Simulation summary

According to r2SCAN+D3(BJ), an isolated sheet of ZrSn$_{2}$S$_{6}$ in C2/m, No. 12 (2-layer stack) has an average nearest-neighbor distance ⟨d$_{NN}$⟩ of 2.560 Å, a thickness t measured between outermost atomic centres of 8.921 Å and an average layer-to-layer distance of 5.974 Å.
At the PBE level, a (10-10)-oriented dihafnium sulfide surface in P6$_{3}$/mmc, No. 194 (8.8 Å slab) shows an average nearest-neighbor distance ⟨d$_{NN}$⟩ of 2.579 Å, a separation of the film's two opposite outermost atomic planes of 7.582 Å and a minimum atomic pair distance r$_{min}$ of 2.530 Å.